Calculated properties

Crystal & Space group & System & Functional & Remark & Result \\
\hline
wurtzite GaN & - & Al–N complex (Al_Ga–Nᵢ) & HSE06 hybrid DFT & - & defect magnetic moment μ in the q = +3 state 0 μB; defect magnetic moment μ in the q = +2 state 1 μB; defect magnetic moment μ in the q = +1 state 2 μB; defect magnetic moment μ in the q = 0 state 1 μB; defect magnetic moment μ in the q = -1 state 0 μB \\
beta-Ga2O3 & C2/m & S on O's site next to a vacancy of Ga & HSE06 hybrid DFT & S_O–v_Ga can rearrange into a lower defect & defect magnetic moment μ in the q = 0 state 1 μB; defect magnetic moment μ in the q = -1 state 0 μB; defect magnetic moment μ in the q = -3 state 0 μB \\
α-quartz SiO2 & P3221 & As on Si's site next to a vacancy of O & HSE06 hybrid DFT & - & defect magnetic moment μ in the q = 0 state 1 μB; defect magnetic moment μ in the q = -1 state 0 μB \\
InGaZnO₄ & P2/m & Al–vacancy complex (Al_Ga–V_In), ordered alloy structure & HSE06 hybrid DFT & the host may rearrange around Al_Ga–v_In(0); Al_Ga–v_In can rearrange into a lower defect & defect magnetic moment μ in the q = 0 state 1 μB \\
zinc-blende InP & F4̄3m & vacancy on the P sublattice (V_P) & HSE06 hybrid DFT & - & defect magnetic moment μ in the q = +3 state 0 μB; defect magnetic moment μ in the q = +1 state 0 μB; defect magnetic moment μ in the q = -1 state 0 μB \\
HfO₂ & Pca2₁ & La–La complex (La_Hf–La_Hf) & HSE06 hybrid DFT & the host may rearrange around La_Hf–La_Hf(+1) & defect magnetic moment μ in the q = +1 state 1 μB \\
monoclinic ZrO₂ & - & Al–Sc complex (Al_Zr–Sc_Zr) & HSE06 hybrid DFT & the host may rearrange around Al_Zr–Sc_Zr(0) & defect magnetic moment μ in the q = 0 state 0 μB \\
alpha-Al2O3 & R-3c & C on Al's site next to Zr on Al's site & HSE06 hybrid DFT & C_Al–Zr_Al(0) has rearranged away from the named sites & defect magnetic moment μ in the q = 0 state 0 μB \\
anatase (TiO₂) & - & N–Y complex (N_O–Y_Ti) & HSE06 hybrid DFT & N_O–Y_Ti(+4) has rearranged away from the named sites; N_O–Y_Ti(+4) may not be converged; the host may rearrange around N_O–Y_Ti(+4) & defect magnetic moment μ in the q = +4 state 0 μB \\
ordered Hf₀.₅Zr₀.₅O₂ & Pc & F–Ga complex (F_O–Ga_Hf), ordered alloy structure & HSE06 hybrid DFT & - & defect magnetic moment μ in the q = +1 state 1 μB; defect magnetic moment μ in the q = 0 state 0 μB \\
bixbyite In₂O₃ & - & Zn–F complex (Zn_In–Fᵢ) & HSE06 hybrid DFT & Zn_In–F_i(0) can rearrange into a lower defect; the host may rearrange around Zn_In–F_i(0); Zn_In–F_i can rearrange into a lower defect & defect magnetic moment μ in the q = 0 state 2 μB \\
wurtzite ZnO & P6₃mc & S–Sn complex (S_O–Sn_Zn) & HSE06 hybrid DFT & - & defect magnetic moment μ in the q = +2 state 0 μB; defect magnetic moment μ in the q = 0 state 0 μB \\